Calculated properties

Q: What does DFT (r2SCAN) give for orthorhombic ordered In<sub>0.25</sub>Al<sub>0.75</sub>N [Amm2]?
A: The volume is 12 Å³ per atom.